Calculated properties

U3O10H2 [P-1] | r²SCAN | stiffness coefficient c44 20.7 GPa | stiffness coefficient c55 42.5 GPa | stiffness coefficient c66 44.6 GPa | stiffness coefficient c14 -11.4 GPa | stiffness coefficient c15 -2.1 GPa | stiffness coefficient c16 -10.5 GPa
GaBa2AsO [P2_1/m] | r²SCAN+rVV10 | b-axis hole effective mass 0.39 m_e | hole effective mass m_h* at 16° from the (100) normal 0.41 m_e | hole band mass in a direction inclined at 16° to [001] 2.1 m_e
filled skutterudite Ru4SrP12 | r²SCAN | η_Q(P) 0.79
Al3Sc [P6_3/mmc] | r²SCAN | color coordinate L* 82 | a* -2 | b* 1 | metric chroma C*_ab 2